Simulation summary

* ordered Mg0.5Cd0.5Se [R3m]: PBEsol density 4.502 g/cm³, mean distance to the nearest neighbour 2.588 Å, lattice constant a 4.259 Å, lattice constant c 20.76 Å, mean distance from the Cd site to its 4 nearest neighbours 2.631 Å
* ordered Nb0.5Ta0.5C [R-3m]: optB88-vdW volume 11.2 Å³/atom
* InGa2N3 (indium gallium nitride) [C222_1]: r²SCAN energy relative to the I-4m2 order -9.644 meV/atom
* ordered Ga0.25Al0.75Sb0.5As0.5 [Pm], [010] axis strained uniaxially by -1%: PBEsol (remark: without LO-TO splitting) top optical phonon 347 cm-1
* VWN2 (vanadium tungsten nitride) [P6_3/mmc]: r²SCAN (remark: doubtful: it includes the strain energy of another functional's geometry) energy of formation -0.84 eV/atom
* tin(II) selenide (SnSe), two-dimensional crystal, under an in-plane biaxial strain of +4.8%: LDA energy relative to the unstrained cell 36.63 meV/atom, mean in-plane stress, positive in tension 2.332 N/m
* ordered Sn0.5Ge0.5O [P4/nmm]: r2SCAN+rVV10 calculated band gap 0.88 eV
* CuAlSSe [R3m]: PET-MAD-S 1.6 (machine-learned potential) lowest optical phonon at the zone centre (negative if imaginary) 60.55 cm⁻¹
* ordered Ba0.5Sr0.5Zr0.5Hf0.5O3 [F-43m]: PBEsol mean electron mass 0.47 m_e
* Ru2CoIrSi8 [R3m], at 3 GPa: PBEsol lattice constant a 3.771 Å, lattice constant c 41.14 Å, density 6.666 g/cm³, mean distance to the nearest neighbour 2.362 Å, shortest distance from Co to its first shell of neighbours 2.234 Å, longest distance from Co to its first shell of neighbours 2.325 Å
* Zn3HgSeTe3 [R3m]: Stillinger-Weber (force field) (remark: without LO-TO splitting) top optical phonon 301 cm-1
* ThTiB4 [Cmmm], on the lattice of ThVB4: r²SCAN lowest optical phonon at the zone centre (negative if imaginary) 135.3 cm⁻¹